51.5Bi$_{2}$O$_{3}$–48.5TiO$_{2}$ glass (mol%) was studied in r²SCAN+rVV10 (remark: a learned potential made the glass), where its material density equals 7.485 g/cm^3, its E equals 63.109 GPa, its average cation CN equals 5.442, its mean bond length equals 2.192 Å and its energy of formation equals -2.037 eV atom⁻¹.

amorphous Ge33As23Se44 was studied in r²SCAN+rVV10 (remark: a learned potential made the glass), where its material density equals 4.616 g/cm^3, its E equals 26.836 GPa, its average coordination number Z equals 2.890, its mean bond length equals 2.434 Å and its energy of formation equals -0.091 eV atom⁻¹.

Within r²SCAN+rVV10, 59.9TiO$_{2}$–33.2GeO$_{2}$–3.7Al$_{2}$O$_{3}$–3.2La$_{2}$O$_{3}$ glass (mol%) (remark: a learned potential made the glass) is found to have a material density of 4.125 g/cm^3, an E of 94.230 GPa, an average cation CN of 5.227, a mean bond length of 1.939 Å and an energy of formation of -2.818 eV atom⁻¹.

Within r²SCAN+rVV10, As$_{37}$Se$_{34}$Te$_{29}$ glass (remark: a learned potential made the glass) is found to have a material density of 4.90 g/cm^3.

amorphous La39Ti37Si24 oxide was studied in r²SCAN+rVV10 (remark: a learned potential made the glass), where its material density equals 4.67 g/cm^3.

60TiO$_{2}$–26.7Nb$_{2}$O$_{5}$–6.7Sc$_{2}$O$_{3}$–6.7ZrO$_{2}$ glass (mol%) was studied in r²SCAN+rVV10 (remark: a learned potential made the glass), where its material density equals 4.29 g/cm^3.

Within DFT (r2SCAN), Cu$_{58}$Si$_{28}$P$_{14}$ glass (remark: a learned potential made the glass) is found to have a material density of 5.802 g/cm^3 and an energy of formation of 0.076 eV atom⁻¹.

Within DFT (r2SCAN), Co$_{72}$B$_{28}$ glass (remark: a learned potential made the glass) is found to have a material density of 8.16 g/cm^3.

Within r²SCAN+rVV10, 36Ga$_{2}$O$_{3}$–24In$_{2}$O$_{3}$–40ZnO glass (mol%) (remark: a learned potential made the glass) is found to have a material density of 5.891 g/cm^3, an E of 107.206 GPa, an average cation CN of 4.828, a mean bond length of 2.004 Å and an energy of formation of -1.839 eV atom⁻¹.

Mg$_{0.48}$Si$_{0.36}$Sr$_{0.16}$O$_{0.989}$N$_{0.247}$ glass was studied in a learned potential, where its mass density ρ$_{m}$ equals 3.181 g/cm^3, its atom density equals 77.759 atoms/nm³ and its average cation coordination equals 4.823.

Within r²SCAN+rVV10, amorphous Zr65Ta35 oxide (remark: a learned potential made the glass) is found to have a material density of 6.489 g/cm^3, an E of 126.678 GPa, an average cation CN of 6.333, a mean bond length of 2.089 Å and an energy of formation of -3.417 eV atom⁻¹.

45.6SnO$_{2}$–43.3ZnO–11.1Ga$_{2}$O$_{3}$ glass (mol%) was studied in r²SCAN+rVV10 (remark: a learned potential made the glass), where its material density equals 6.049 g/cm^3, its E equals 115.725 GPa, its average cation CN equals 5.015, its mean bond length equals 2.008 Å and its energy of formation equals -1.752 eV atom⁻¹.